DFT results

crystal	method	result
Si hopping along O-Si⁴⁺-O at a Si(110)/SiO2 interface, model C (around 12: Si-O-Si 136° and 130°)	r2SCAN (VASP, on a learned potential's structure, mesh: 2)	site energy difference (final site minus initial site) -2.47 eV
sample 18 of the Si0.5Ge0.5/amorphous Ti0.50(Si,Ge)0.50 junction with Si replaced by B at site 1 of plane 1 (neighbour shell of 1 Ti, 1 Ge and 3 Si)	HSE06 with spin–orbit coupling	E_seg relative to the bulk -0.86 eV; electron barrier height shift 0.190 eV
carbon diffusion via O-Si⁴⁺-O around site 79 in amorphous SiO2 model A (Si-O-Si bond angles of 137° and 138°)	HSE06 (VASP, on relaxed structures, arrangements: 3, test path: True)	migration barrier 2.84 eV
B migration along the Si⁰-Si³⁺-O path at the Si(110)/SiO2 interface (model E, entry 2, Si-Si bond length 2.30 Å, Si-O-Si angle 121°) in the +1 charge state	r2SCAN (CP2K, relaxed, force limit: 0.02, mesh: 1)	site energy difference (final site minus initial site) 0.510 eV
a-Ti0.33Si0.67/Si interface model 2 with In_Si in plane 2 (site 1, 4 Si in the first shell)	r2SCAN (VASP, relaxed)	E_seg relative to the bulk -0.52 eV; electron barrier height shift 0.089 eV; excess volume introduced by the dopant 9.03 Å³
S for Si in plane 2 (site 1, with 1 Ge and 3 Si as neighbours) at a contact of amorphous Ti0.33(Si,Ge)0.67 on Si0.5Ge0.5, sample 4	r2SCAN meta-GGA	excess volume introduced by the dopant 12.8 Å³; energy change remaining after removal of the dopant 8e-05 eV; absolute value of the volume change that persists after the dopant is removed 0.22 Å³
O_ads on Ru(0001) covered with one monolayer of Pt and then dosed with 30 L of O2 at 400 K	kinetic Monte Carlo on BEEF-vdW (VASP)	O_ads coverage 0.00 ML
Mo Σ17(530) GB with S and O interstitials at sites 1 and 3, respectively	r2SCAN meta-GGA	grain boundary segregation energy per defect -2.38 eV; γ_GB -0.56 J m⁻²; excess volume V_ex 0.703 Å; specific GB resistivity γ 1.255 fΩ m²